Computed values

rock-salt NbC (Fm-3m) (-1.5% biaxial strain in the (111) plane) was studied in MACE-MPA-0 (machine-learned potential) (remark: without LO-TO splitting), where its maximum zone-center phonon frequency (no LO-TO splitting) equals 452 cm-1. Experimentally, unstrained NbC (Fm-3m) has a zone-centre TO phonon of 17 THz (zone-centre optical mode, TO and LO not distinguished).

B20 CoGe (P213) (at 4 GPa) was studied in WC, where its atomic volume equals 11.8 Å³ per atom.